First-principles data

[r2SCAN] SiC (F-43m), B_C at the C core of the 90° Shockley partial dislocation, Burgers vector 1/6⟨112⟩, line along ⟨110⟩, glide plane (111), core structure: glide set, with the double-period reconstruction, one defect per 12.3 Å of line (remark: this method missed its lab check in Si): segregation energy to the dislocation with E_F at VBM + 0.52 eV, sign chosen so that positive means attraction = 2.00 eV, segregation energy to the dislocation with E_F at VBM + 1.72 eV, sign chosen so that positive means attraction = 1.42 eV